Simulation summary

Formula  System  Functional  Remark  Result
amorphous InGaZnO4  96 O atoms, defect-free, quenched sample 8  r²SCAN  not checked against measurements; a learned potential made the glass  atom-to-atom spread (1σ) of the initial-state O 1s shift 0.37 eV; minimum minus mean O 1s binding energy in the initial-state approximation -1.04 eV; max. initial-state O 1s BE shift (vs. the mean of these O atoms) 0.99 eV
amorphous SiO2 with 4.1 OH per nm²  reaction O-H* + SiH(NMe2)3 → O-Si(NMe2)3* + H2 (first ligand exchange), 1.45 nm² cell  HSE06-D3(BJ)//r2SCAN+rVV10  one patch of a glass that a learned potential made  calculated electronic gap of the thin slab model with its surface states prior to the reaction step 7.32 eV; energy of the slab's highest occupied state with respect to vacuum prior to reaction -9.09 eV; lowest unoccupied eigenvalue of the slab prior to the step (E_vac = 0) -1.78 eV; calculated thin-slab band gap including surface states at the transition state 5.21 eV; calculated band gap of the thin slab after the reaction step (surface states included, any gas-phase product removed) 4.80 eV; vacuum-aligned highest occupied eigenvalue of the slab in the final state without any gas-phase product -5.96 eV